Computed values

At the hybrid DFT (HSE06) level, the (10-11) surface of RuIr4 in R-3m (7.0 Å film) (remark: doubtful: it includes the strain energy of another functional's geometry) shows a specific surface energy of 3.23 J/m2. According to hybrid DFT (HSE06), the tetragonal Al2Cu4Ag (100) surface in I4/mmm (6.0-Å-thick slab) (remark: doubtful: it includes the strain energy of another functional's geometry) has a specific surface energy of 1.45 J/m2. At the EAM (force field) level, the tetragonal CuZr2 (110) surface in I4/mmm (4.5-Å-thick slab) shows a specific surface energy of 1.26 J/m2. At the MACE-MPA-0 (machine-learned potential) level, the (11-20) surface of Fe2Ni5 in R-3m (6.1 Å film) shows a specific surface energy of 2.59 J/m2. At the hybrid DFT (HSE06) level, the orthorhombic AlInZr2 (110) surface in Pmmm (10.0-Å-thick slab) (remark: doubtful: it includes the strain energy of another functional's geometry) shows a specific surface energy of 1.52 J/m2. At the BEEF-vdW level, the orthorhombic IrHfGe (100) surface in Pnma (12.9-Å-thick slab) (remark: doubtful: it includes the strain energy of another functional's geometry) shows a specific surface energy of 2.04 J/m2. According to r2SCAN+rVV10, the tetragonal GaFe8 (110) surface in I4/mmm (17.9-Å-thick slab) has a specific surface energy of 2.98 J/m2. At the DFT (PBEsol) level, the tetragonal NiCo3Mn4 (100) surface in I4/mmm (4.0-Å-thick slab) shows a specific surface energy of 2.62 J/m2. At the DFT (PBEsol) level, the orthorhombic Zn2CdMg2Se5 (100) surface in Imm2 (4.1-Å-thick slab) shows a specific surface energy of 0.36 J/m2. According to DFT (PBEsol), the monoclinic V3SrO8 (100) surface in C2/m (12.9-Å-thick slab) has a specific surface energy of 1.08 J/m2. According to r2SCAN+D3(BJ)-ATM, the (010) surface of Ga5P3As2 in Cm (3.9 Å film) (remark: doubtful: it includes the strain energy of another functional's geometry) has a specific surface energy of 0.75 J/m2. According to DFT (PBEsol), the rhombohedral Zn4CdS2Te3 (11-20) surface in R3m (6.2-Å-thick slab) has a specific surface energy of 0.34 J/m2. At the r2SCAN+rVV10 level, the orthorhombic NiNaO2 (010) surface in Pmmn (11.3-Å-thick slab) (remark: doubtful: a missing or small moment may come from starting with too little spin, or none) shows a specific surface energy of 0.42 J/m2. According to Stillinger-Weber (force field), the (010) surface of Cd5S3Se2 in Imm2 (10.5 Å film) has a specific surface energy of 0.81 J/m2. At the DFT (PBEsol) level, the rhombohedral Ti2Se3 (11-20) surface in R-3c (12.5-Å-thick slab) shows a specific surface energy of 0.81 J/m2. According to revTPSS, the tetragonal Bi2Mg2Ba (101) surface in I4/mmm (17.6-Å-thick slab) (remark: doubtful: it includes the strain energy of another functional's geometry) has a specific surface energy of 0.51 J/m2. At the DFT (PBEsol) level, the rhombohedral SnLiS2 (11-20) surface in R-3m (9.4-Å-thick slab) shows a specific surface energy of 0.30 J/m2. At the DFT (PBEsol) level, the monoclinic Pb2O3 (001) surface in P21/c (14.4-Å-thick slab) shows a specific surface energy of 0.71 J/m2. According to DFT (LDA), the triclinic GaAuTe3 (110) surface in P-1 (13.3-Å-thick slab) (remark: doubtful: it includes the strain energy of another functional's geometry) has a specific surface energy of 0.48 J/m2. At the HISS level, the monoclinic Al3Cu7 (100) surface in C2/m (6.4-Å-thick slab) (remark: doubtful: it includes the strain energy of another functional's geometry) shows a specific surface energy of 1.74 J/m2. At the DFT (LDA) level, the (100) surface of HfAu5 in C2/m (13.2 Å film) (remark: doubtful: it includes the strain energy of another functional's geometry) shows a specific surface energy of 1.77 J/m2. According to BEEF-vdW, the (001) surface of SrCu2In5 in C2/m (4.0 Å film) (remark: doubtful: it includes the strain energy of another functional's geometry) has a specific surface energy of 0.65 J/m2. According to EAM (force field), the orthorhombic Al7NiTi4 (001) surface in Immm (12.0-Å-thick slab) has a specific surface energy of 1.19 J/m2. At the DFT (PBEsol) level, the tetragonal NiPtRhW (100) surface in I-4m2 (7.6-Å-thick slab) shows a specific surface energy of 3.06 J/m2. At the hybrid DFT (HSE06) level, the tetragonal NiCs2Cl5 (100) surface in I4mm (18.0-Å-thick slab) shows a specific surface energy of 0.11 J/m2. According to MACE-MPA-0 (machine-learned potential), the (101) surface of Sc5Si3 in I4/mcm (4.8 Å film) has a specific surface energy of 1.16 J/m2. At the mBEEF level, the (100) surface of Ca2LaIr in Pnma (7.5 Å film) (remark: doubtful: it includes the strain energy of another functional's geometry) shows a specific surface energy of 0.69 J/m2. According to HISS, the orthorhombic Mg2CaS3 (010) surface in Immm (8.1-Å-thick slab) (remark: doubtful: it includes the strain energy of another functional's geometry) has a specific surface energy of 0.43 J/m2. According to DFT (PBEsol), the tetragonal AlCsTe2 (100) surface in I4/mcm (13.4-Å-thick slab) has a specific surface energy of 0.18 J/m2. At the DFT (PBEsol) level, the tetragonal AuVNb2 (110) surface in P4/mmm (11.4-Å-thick slab) shows a specific surface energy of 2.06 J/m2. According to r2SCAN+rVV10, the hexagonal Ga3RhY2 (10-10) surface in P63/mmc (9.4-Å-thick slab) has a specific surface energy of 1.33 J/m2. At the HSE03 level, the tetragonal Sc5Sb4S (100) surface in I4/mmm (8.1-Å-thick slab) (remark: doubtful: it includes the strain energy of another functional's geometry) shows a specific surface energy of 1.02 J/m2.